HSE06-D3(BJ)//r²SCAN+rVV10 run on amorphous SiO2 with 4.1 × 10¹⁴ OH groups/cm², reaction O-H* + O-Sn(OH)3* → (O)2Sn(OH)2* + H2O (condensation; following O-H* + SnCl4 → O-SnCl3* + HCl and then O-SnCl3* + H2O → O-SnCl2(OH)* + HCl and then O-SnCl2(OH)* + H2O → O-SnCl(OH)2* + HCl and then O-SnCl(OH)2* + H2O → O-Sn(OH)3* + HCl; the grafted Sn is bonded to one O and one OH of the surface), lateral cell size 1.45 nm² (remark: one patch of a glass that a learned potential made) finished: computed HOMO–LUMO gap of the thin slab before reaction (including surface states) = 6.60 eV, vacuum-aligned highest occupied eigenvalue of the initial slab = -8.75 eV, lowest unoccupied energy level of the starting slab with respect to vacuum = -2.15 eV, computed E_gap (thin slab, incl. surface states, TS) = 6.55 eV, computed thin-slab band gap with surface states for the product surface after any gaseous product has desorbed = 6.23 eV, vacuum-aligned highest occupied eigenvalue of the slab in the final state without any gas-phase product = -9.33 eV
HSE06 ΔSCF on r²SCAN geometries run on monoclinic HfO2 (P21/c), Ba on Hf's site next to interstitial Li, charge -1, atom: Ba with 8 O at 2.37 to 3.28 Å, part of the defect (remark: such values missed their lab check, which had only other elements) finished: Ba 3d core-level shift with respect to Ba_Hf in the -2 charge state = 0.38 eV